compound & symmetry & system & method & remark & defect formation energy [eV] \\
\hline
PbCr$_{2}$Tl$_{2}$O$_{8}$ & R$\bar{3}$m, rhombohedral & neutral V$_\text{O}$ center (site 1 of 2), vs. pure elements, 26 atoms/cell & LDA & doubtful: it includes the strain energy of another functional's geometry & 4.31 \\